{"compound": "CuPtZr4", "space_group": "Cmmm, orthorhombic", "method": "DFT (r2SCAN)", "energy of formation [eV/atom]": -0.46}
{"compound": "Fe2In3Ru", "space_group": "P4/mmm, tetragonal", "method": "SevenNet-l3i5 (machine-learned potential)", "energy of formation [eV/atom]": 0.26}
{"compound": "B2STa3", "space_group": "P63/mmc, hexagonal", "method": "MS1", "energy of formation [eV/atom]": -0.66}
{"compound": "AlAuHf", "space_group": "F-43m, cubic", "method": "SCAN", "remark": "doubtful: it includes the strain energy of another functional's geometry", "energy of formation [eV/atom]": -0.83}
{"compound": "AlTa2W", "space_group": "P4/mmm, tetragonal", "method": "DFT (r2SCAN)", "energy of formation [eV/atom]": -0.15}
{"compound": "IrPdSi2", "space_group": "Pmc21", "method": "DFT (r2SCAN)", "energy of formation [eV/atom]": -0.67}
{"compound": "CuInS4Si", "space_group": "I-4, tetragonal", "method": "DFT (PBEsol)", "energy of formation [eV/atom]": -0.60}
{"compound": "Ca2IrZn6", "space_group": "P-3m1, trigonal", "method": "hybrid DFT (HSE06)", "energy of formation [eV/atom]": -0.30}
{"compound": "SnPbSi6", "space_group": "P-42m", "method": "hybrid DFT (HSE06)", "energy of formation [eV/atom]": 0.21}
{"compound": "Au2Si", "space_group": "Cmcm, orthorhombic", "method": "TM", "remark": "doubtful: it relaxed to a cell whose proportions differ from the given one's by over 8%", "energy of formation [eV/atom]": 0.10}
{"compound": "Cu2NiRh", "space_group": "Pmm2, orthorhombic", "method": "DFT (PBEsol)", "energy of formation [eV/atom]": 0.07}
{"compound": "Co2Cu3Ti3", "space_group": "P-62m, hexagonal", "method": "hybrid DFT (HSE06)", "energy of formation [eV/atom]": -0.08}
{"compound": "S8SiSn6", "space_group": "F-43m, cubic", "method": "DFT (r2SCAN)", "remark": "doubtful: it includes the strain energy of another functional's geometry", "energy of formation [eV/atom]": -0.48}
{"compound": "PtS3TeZr", "space_group": "P3m1, trigonal", "method": "SCAN", "remark": "doubtful: it includes the strain energy of another functional's geometry", "energy of formation [eV/atom]": -0.93}
{"compound": "TaZr2", "space_group": "P6/mmm, hexagonal", "method": "hybrid DFT (HSE06)", "energy of formation [eV/atom]": 0.17}
{"compound": "F6IrK", "space_group": "R-3m, rhombohedral", "method": "DFT (r2SCAN)", "energy of formation [eV/atom]": -2.13}